Calculated properties

Zr2TiO6 (P42/mnm) / the Bethe-Salpeter equation (on r²SCAN's bands) / lowest singlet exciton binding energy from the Bethe–Salpeter equation: 0.601 eV / splitting between the lowest singlet and the lowest bright exciton: 334 meV / E(S1) − E(T1): 120.5 meV
BaTi₆O₁₃ (#2) / the Bethe-Salpeter equation (on r²SCAN's bands) / lowest singlet exciton binding energy from the Bethe–Salpeter equation: 0.605 eV / splitting between the lowest singlet and the lowest bright exciton: 61 meV / E(first non-dark singlet) − E(S1): 61 meV / total oscillator strength of the lowest bright exciton: 0.20 per nm³ / polarization-maximized oscillator strength of the lowest bright excitonic transition: 0.6 per nm³ / E(S1) − E(T1): 74.4 meV
Ba₁₅Zr₄Ti₁₂SnO₄₈ (#160) / the Bethe-Salpeter equation (on r²SCAN's bands) / lowest singlet exciton binding energy from the Bethe–Salpeter equation: 0.487 eV / E(S1) − E(T1): 49.8 meV
alpha-PbF2 (Pnma) / the Bethe-Salpeter equation (on r²SCAN's bands) / lowest singlet exciton binding energy from the Bethe–Salpeter equation: 0.806 eV / splitting between the lowest singlet and the lowest bright exciton: 0.000 meV / E(first non-dark singlet) − E(S1): 0.000 meV / total oscillator strength of the lowest bright exciton: 0.32 per nm³ / polarization-maximized oscillator strength of the lowest bright excitonic transition: 1.0 per nm³ / E(S1) − E(T1): 484.0 meV
Zn3Ta2O8 (C2/c), gap: HSE06 / the Bethe-Salpeter equation (on r²SCAN's bands) / lowest singlet exciton binding energy from the Bethe–Salpeter equation: 0.784 eV / splitting between the lowest singlet and the lowest bright exciton: 0.000 meV / E(first non-dark singlet) − E(S1): 0.000 meV / total oscillator strength of the lowest bright exciton: 0.27 per nm³ / polarization-maximized oscillator strength of the lowest bright excitonic transition: 0.8 per nm³ / E(S1) − E(T1): 67.6 meV
Pb₃(PO₄)₂ (#15) / the Bethe-Salpeter equation (on r²SCAN's bands) / lowest singlet exciton binding energy from the Bethe–Salpeter equation: 0.726 eV / splitting between the lowest singlet and the lowest bright exciton: 0.000 meV / E(first non-dark singlet) − E(S1): 0.000 meV / E(S1) − E(T1): 313.4 meV
Bi₅Nb₃O₁₅ (#30), gap: HSE06 / the Bethe-Salpeter equation (on r²SCAN's bands) / lowest singlet exciton binding energy from the Bethe–Salpeter equation: 0.168 eV / E(first non-dark singlet) − E(S1): 168 meV / E(S1) − E(T1): 0.000 meV
columbite MgNb₂O₆, gap: HSE06 / the Bethe-Salpeter equation (on r²SCAN's bands) / lowest singlet exciton binding energy from the Bethe–Salpeter equation: 0.926 eV / splitting between the lowest singlet and the lowest bright exciton: 10 meV / E(first non-dark singlet) − E(S1): 10 meV / total oscillator strength of the lowest bright exciton: 0.15 per nm³ / polarization-maximized oscillator strength of the lowest bright excitonic transition: 0.5 per nm³ / E(S1) − E(T1): 319.2 meV
Ba2OTe (P4/nmm), gap: HSE06 / the Bethe-Salpeter equation (on r²SCAN's bands) / lowest singlet exciton binding energy from the Bethe–Salpeter equation: 0.193 eV / splitting between the lowest singlet and the lowest bright exciton: 160 meV / E(first non-dark singlet) − E(S1): 160 meV / E(S1) − E(T1): 8.1 meV
MoSbOF9 (P21/c), gap: HSE06 / the Bethe-Salpeter equation (on r²SCAN's bands) / lowest singlet exciton binding energy from the Bethe–Salpeter equation: 3.864 eV / E(first non-dark singlet) − E(S1): 1496 meV / E(S1) − E(T1): 255.8 meV
C₆O₂F₄ (#14), gap: G0W0 / the Bethe-Salpeter equation (on r²SCAN's bands) / lowest singlet exciton binding energy from the Bethe–Salpeter equation: 1.877 eV / splitting between the lowest singlet and the lowest bright exciton: 997 meV / E(first non-dark singlet) − E(S1): 45 meV / total oscillator strength of the lowest bright exciton: 0.23 per nm³ / polarization-maximized oscillator strength of the lowest bright excitonic transition: 0.7 per nm³ / E(S1) − E(T1): 757.3 meV
trechmannite (AgAsS₂), gap: HSE06 / the Bethe-Salpeter equation (on r²SCAN's bands) / lowest singlet exciton binding energy from the Bethe–Salpeter equation: 0.157 eV / E(first non-dark singlet) − E(S1): 37 meV / E(S1) − E(T1): 44.6 meV
6H-Ba₄Ta₂O₉ (#176) / the Bethe-Salpeter equation (on r²SCAN's bands) / lowest singlet exciton binding energy from the Bethe–Salpeter equation: 1.186 eV / splitting between the lowest singlet and the lowest bright exciton: 205 meV / E(first non-dark singlet) − E(S1): 205 meV / total oscillator strength of the lowest bright exciton: 0.13 per nm³ / polarization-maximized oscillator strength of the lowest bright excitonic transition: 0.2 per nm³ / E(S1) − E(T1): 114.5 meV
Pb₆GeO₈ (#186), gap: HSE06 / the Bethe-Salpeter equation (on r²SCAN's bands) / lowest singlet exciton binding energy from the Bethe–Salpeter equation: 0.361 eV / splitting between the lowest singlet and the lowest bright exciton: 38 meV / E(first non-dark singlet) − E(S1): 38 meV / total oscillator strength of the lowest bright exciton: 0.11 per nm³ / polarization-maximized oscillator strength of the lowest bright excitonic transition: 0.2 per nm³
Ca₃(BO₃)As (#194), gap: HSE06 / the Bethe-Salpeter equation (on r²SCAN's bands) / lowest singlet exciton binding energy from the Bethe–Salpeter equation: 0.518 eV / splitting between the lowest singlet and the lowest bright exciton: 100 meV / E(first non-dark singlet) − E(S1): 100 meV / total oscillator strength of the lowest bright exciton: 1.48 per nm³ / polarization-maximized oscillator strength of the lowest bright excitonic transition: 2.2 per nm³ / E(S1) − E(T1): 151.9 meV
Sr₃Al₂O₆ (#139), gap: HSE06 / the Bethe-Salpeter equation (on r²SCAN's bands) / lowest singlet exciton binding energy from the Bethe–Salpeter equation: 0.824 eV / E(first non-dark singlet) − E(S1): 675 meV / E(S1) − E(T1): 22.4 meV